First-principles data

According to optPBE-vdW, bismuth on the arsenic site in As2 Ba1 Nb1 Ni1 [#119] (1/10 substitution) has an average DOS within approximately ±0.4 eV of the Fermi level of 0.720 states/eV per atom. According to DFT-HSE06, the Gd1 Na1 Se2 (11-20) surface [#166] (slab thickness = 4.1 Å) has an IP of 5.92 eV. At the optB88-vdW level, ordered Ta0.25Nb0.75Ru [#139] (remark: doubtful: it includes the strain energy of another functional's geometry) shows a heat of formation of -0.23 eV per atom. According to PET-OMAD-S (machine-learned potential), the I5 In4 Rb1 (100) surface [#87] (slab thickness = 10.9 Å) has a γ_surf of 0.10 J/m^2.